At the DFT-LDA level, trigonal Fe₂Te [P3̄m1] shows an orbital moment m_orb of the most strongly magnetic element of 0.032 μ_B and a Poisson's ratio from the Hill-averaged bulk and shear moduli of 0.291.

At the DFT-LDA level, trigonal MnSeTe [P3m1] shows an orbital moment m_orb of the most strongly magnetic element of 0.051 μ_B.